DFT results

HSE06 gives Cd<sub>5</sub>Se<sub>3</sub>Te<sub>2</sub>(010) [R3m] (4.4 Å thick) an ionization potential of 6.11 eV. r2SCAN predicts that RhAsS(001) [P2<sub>1</sub>3] (8.6 Å thick) has an ionization potential of 5.13 eV. HSEsol gives CaTlSbCl<sub>6</sub>(11-20) [P312] (14.0 Å thick) an ionization potential of 7.20 eV. PBEsol+D3(BJ) predicts that InTeS(010) [P2<sub>1</sub>/c] (10.4 Å thick) has an ionization potential of 5.49 eV. mTASK gives a 2D sheet of TeP<sub>2</sub>O<sub>6</sub>F<sub>2</sub> [P-3] (layer count 1) an ionization potential of 7.11 eV. HISS gives HgZn<sub>4</sub>S<sub>3</sub>Se<sub>2</sub>(100) [Imm2] (5.9 Å thick) an ionization potential of 6.59 eV. PBEsol+D3 predicts that a (010)-oriented film of Ga<sub>2</sub>PAs (~14 Å slab cut parallel to {11-20} of the hexagonal parent structure, with N occupying the outermost As sites) has an ionization potential of 4.41 eV. HSE06 predicts that a 2D sheet of PtSe<sub>2</sub> (platinum(IV) selenide) [R-3m] (3L) has an ionization potential of 5.34 eV. PBEsol predicts that Ga<sub>2</sub>AlN<sub>2</sub>P(100) [Imm2] (10.2 Å thick) has an ionization potential of 5.48 eV. r2SCAN gives the neutral Se vacancy (site 1 of 2) in a sheet of Mo<sub>2</sub>SSe<sub>2</sub>Te (36-atom supercell) (remark: doubtful) an ionization potential of 4.81 eV. HSE06 predicts that InGa<sub>4</sub>P<sub>4</sub>As(010) [Cm] (3.9 Å thick) has an ionization potential of 5.94 eV. rMS-RPBEl gives Ag<sub>4</sub>SbSe<sub>4</sub>(110) [C2/m] (7.4 Å thick) an ionization potential of 5.26 eV.